Calculated properties

Within HSE, a Si atom (bonded to 1 H at 1.47 Å and 3 N at 1.69 to 1.79 Å; 1.7 Å from the defect's centre; 3.6 Å into the amorphous Si3N4 from the interface) at an N dangling bond (backed by three Si) (charge -1; 5.1 Å into the amorphous Si3N4 from the interface) in a stack of (111)Si/Si3N4 structure (remark: one small model of the interface) is found to have a ground-state Si partial charge from intrinsic atomic orbitals of 1.27 e.
A Si atom (bonded to 4 Si at 2.33 to 2.34 Å; 2.6 Å from the defect's centre; 8.9 Å into the Si from the interface) at interstitial H (charge -1; 9.0 Å into the Si from the interface) in a stack of SiO2 on Si(001) under 1.5% biaxial compression was studied in HSE (remark: one small model of the interface), where its ground-state Si partial charge from intrinsic atomic orbitals equals -0.02 e.
A Si atom (bonded to 1 H at 1.59 Å, 2 Si at 2.33 to 2.34 Å and 1 Ge at 2.37 Å; bonded to the added H; 8.8 Å into the Si0.75Ge0.25 from the interface) at interstitial H (charge +1; 7.8 Å into the Si0.75Ge0.25 from the interface) in a stack of SiO2/Si0.75Ge0.25(110) strained to Si was studied in HSE (remark: one small model of the interface), where its ground-state Si partial charge from intrinsic atomic orbitals equals 0.23 e.
Within HSE, a Si atom (bonded to 1 H at 1.48 Å and 3 Si at 2.34 to 2.38 Å; 0.6 Å into the Si from the interface) in a stack of HfSiO4 on Si(001) (remark: one small model of the interface) is found to have a ground-state Si partial charge from intrinsic atomic orbitals of 0.06 e.